Calculated properties

Sb substituting for Si at the coincidence interface of C54 TiSi2(001) with N-terminated TiN(111), most stable site, one solute atom per 1.38 nm², matched at 7:19 surface cells, rotated by 4.2°, TiN strained by -3.1% and -3.6%, with a the shortest axis and c the longest; r²SCAN (remark: an idealized interface, with no sites tried inside the TiN); shortest Sb-Si distance from the solute 2.69 Å; shortest Sb-Ti distance from the solute 2.77 Å; shortest Sb-N distance from the solute 3.33 Å; Bader charge of the Sb solute -0.32 e; Voronoi volume of the Sb solute 19.8 Å³